Calculated properties

Calculations on AuRhY₂ (P4/mmm) with r²SCAN yield an unscreened Drude plasma energy of 6.06 eV, a lowest plasmon energy of 11.30 eV, a −ε′/ε″ (633 nm) of 0.53, a solar absorptance of an opaque sample of 39 %, a daylight transmittance of a 10 nm film of 48 % and a bandwidth of hyperbolic dispersion of 0.00 eV.

With r²SCAN, we obtain for Pd₂PtV (P2₁/m) a minimum V–Pt interatomic distance of 2.50 Å, a minimum V–Pd interatomic distance of 2.60 Å and a nearest-neighbour spacing d(Pd–Pd) of 2.67 Å.

Calculations on aluminum oxychloride (AlOCl) (Pca2₁) with r2SCAN+rVV10 yield an electron effective mass along c of 0.44 m_0, a m_e* along a of 0.48 m_0 and a conduction-band effective mass along b of 0.62 m_0.

With r2SCAN+rVV10, we obtain for AlBi₉Ca₁₁ (Iba2) a V_zz(Al) of 1.20 ×10²¹ V/m², an EFG asymmetry parameter η at the Al site of 0.98, a magnitude of C_Q(Al) of 4.27 MHz and a maximum aluminum nuclear quadrupole resonance (NQR) frequency of 1.13 MHz.

Calculations on BiLaO₄ (I4₁/a) with r2SCAN shifted to the HSE06 gap yield a RI (long-wavelength limit) of 2.17, an optical dielectric constant of 4.71, a refractive index n (λ = 589 nm) of 2.30, a Δn(λ → ∞) of 0.051, a 589 nm birefringence of 0.046 and a photon energy at which the direct absorption coefficient reaches 1 μm⁻¹ of 2.78 eV.

With r²SCAN, we obtain for SrLa2YIr (P4/mmm) a minimum La–Ir interatomic distance of 2.85 Å, a minimum Y–Ir interatomic distance of 2.86 Å and a minimum Sr–Y interatomic distance of 4.03 Å.

With r2SCAN+U, we obtain for CaVSi4O11 (Pna21) a 11 component of the elastic stiffness tensor in Voigt notation of 108 GPa, a 12 component of the elastic stiffness tensor in Voigt notation of 35.5 GPa, a 13 component of the elastic stiffness tensor in Voigt notation of 41.8 GPa, a 22 component of the elastic stiffness tensor in Voigt notation of 33.0 GPa, a 23 component of the elastic stiffness tensor in Voigt notation of 27.7 GPa and a 33 component of the elastic stiffness tensor in Voigt notation of 124 GPa.

Calculations on YNi3AuB (P6/mmm) with r²SCAN yield an absorption cross section per particle volume (C_abs/V) for a small sphere immersed in water, 400 to 700 nm of 19 μm²/μm³ and an absorption cross section per particle volume (C_abs/V) for a small sphere immersed in water, 700 to 1350 nm of 5.2 μm²/μm³.

With r2SCAN+rVV10, we obtain for Ca₂Na₃NbSe₆ (C2/m) a VB1–VB2 splitting of 0.00 eV.

With r²SCAN, we obtain for B₃Cr₃Pt (Cmcm) an intraband plasma frequency of 2.86 eV, an rms Fermi velocity ⟨v_F²⟩^(1/2) of 3.15 ×10⁵ m/s, an interconnect figure of merit ρλ of 19.9 ×10⁻¹⁶ Ω m², a smallest intraband plasma frequency of 1.34 eV, a largest intraband plasma frequency of 4.17 eV and a resistivity × MFP along the best axis of 9.45 ×10⁻¹⁶ Ω m².

Calculations on AgCaFeLaO₆ (Pc) with r2SCAN+U yield a distance to the convex hull of 81 meV atom⁻¹ and a ρ_calc of 5.69 g/cm^3.

With HSE, we obtain for ordered CsI₀.₃₇₅Br₀.₆₂₅ (R-3m) a theoretical minimum vertical gap between the valence and conduction bands of 5.06 eV, a theoretical band gap in the presence of spin-orbit coupling of 4.76 eV and a theoretical direct band gap with SOC of 4.76 eV.